Computed values

Within r2SCAN+rVV10 with HSE06 band edges, a film of cubic Si(110) on tetragonal NiF$_{2}$(110), lattice match 2 is found to have a valence offset (film less substrate) of 3.34 eV and a conduction offset (film less substrate) of -1.53 eV.